Simulation summary

Crystal, Symmetry, Case, Method, Result
YThFe4B4, "P4/mmm, #123", treated as non-magnetic, DFT-r2SCAN, density 7.75 g/cm³; cohesive energy 5.60 eV/atom; states at Fermi level 0.894 per eV per atom
TlPr2MnTe5, "C2/m, #12", -, DFT-r2SCAN, density 5.93 g/cm³; energy above competing phases 102 meV/atom
CrRuO5, "P4/n, #85", -, r2SCAN+rVV10, volume 11.2 Å³ per atom
MgPdCu, P4mm, -, DFT-r2SCAN, density 7.53 g/cm³; energy above competing phases 21 meV/atom; cohesive energy 3.69 eV/atom; states at Fermi level 0.25 per eV per atom
Gd6WO12, R-3, -, DFT-r2SCAN, density 8.18 g/cm³; energy above competing phases -19 meV/atom; cohesive energy 7.00 eV/atom
SrCaFeRuO6, "P21, #4", -, DFT-r2SCAN, magnetic moment 0.00 μB per atom
NaCaAs(110) surface, "F-43m, #216", -, DFT-r2SCAN, surface energy 0.60 J/m²
RbK2LiGe2Si2(013) surface, "Pnma, #62", -, DFT-r2SCAN, surface energy 0.35 J/m²